Computed values

Sn2BaS3 (Pm)
functional: r2SCAN+rVV10 shifted to the HSE06 gap
refractive index at 589 nm at 14° to the c axis: 3.25
index of refraction at 14° to the a-axis for a wavelength of 589 nm: 3.50
real part of the refractive index for E ∥ b at 589 nm: 4.21

Zn2AuCu (I4/mmm)
functional: r²SCAN
3d-projected electron count per Cu site in the occupied bands: 9.8
copper 3d band centre (filled states only, Fermi level at zero): -3.13 eV
5d-projected electron count per Au site in the occupied bands: 9.8
gold 5d band centre (filled states only, Fermi level at zero): -5.50 eV
3d-projected electron count per Zn site in the occupied bands: 10
zinc 3d band centre (filled states only, Fermi level at zero): -7.89 eV

V2Co3B2 (Cmmm)
functional: r²SCAN
formation enthalpy: -0.44 eV atom⁻¹

Zn5NiY2 (Cmcm)
functional: r²SCAN
average Bader volume of Y: 16.2 Å³
average Bader volume of Ni: 21.8 Å³
average Bader volume of Zn: 17.8 Å³